Calculated properties

compound  symmetry  system  theory  remark  substitution energy [eV]
CaCuP (calcium copper phosphide)  P6_3/mmc  substitutional magnesium on the copper site, 1-in-8 replacement  PET-MAD-S 1.6 (machine-learned potential)  -  0.58
alpha-trisilicon tetranitride  -  substitutional carbon on the nitrogen site (site 2 of 4), 1-in-16 replacement  r2SCAN  doubtful: it includes the strain energy of another functional's geometry  3.50